Q: What does PBE give for trigonal RhCo in No. 156 (remark: not the ground state)?
A: The magnetic moment is 0.91 Bohr magnetons per atom.

Q: What does r2SCAN give for rhombohedral Ag$_{2}$Ni$_{3}$ in No. 166?
A: The magnetic moment is 0.40 Bohr magnetons per atom.

Q: What does LAK give for tetragonal La$_{2}$Co$_{2}$AlAs in No. 99 (+1.5% isotropic strain within the (001) plane)?
A: The magnetic moment is 0.34 Bohr magnetons per atom.

Q: What does PBEsol give for trigonal TiSi$_{2}$C$_{2}$Sn in No. 156 (P = 4 GPa)?
A: The magnetic moment is 0.04 Bohr magnetons per atom.